According to DFT-HSE06, BaSr2CoO5 (I4/mcm) has an electronic permittivity of 4.29, a refractive index of 2.07, a birefringence of 0.143, a reflectance below the gap of 0.122 and an electronic polarisability of 17.3 Å³ per formula unit.

According to r2SCAN and HSE06, monoclinic SrPd2F8 (C2/m) has an electronic permittivity of 2.92, an ionic permittivity of 3.29, a refractive index of 1.71, a birefringence of 0.257, a reflectance below the gap of 0.069 and an electronic polarisability of 15.5 Å³ per formula unit.

According to r2SCAN and r2SCAN+rVV10, triclinic C18H28FeN14O2Se2 (P-1) has an electronic permittivity of 3.07, a refractive index of 1.75, a birefringence of 0.186, a reflectance below the gap of 0.075, an electronic polarisability of 60.5 Å³ per formula unit and a highest polar longitudinal frequency of 3648 cm-1.

According to DFT-HSE06, HfSiO4 (I41/amd) has an electronic permittivity of 3.54, a refractive index of 1.88, a birefringence of 0.053, a reflectance below the gap of 0.094 and an electronic polarisability of 7.08 Å³ per formula unit. Experimentally, HfSiO4 (phase not stated) has an electronic permittivity of 3.8.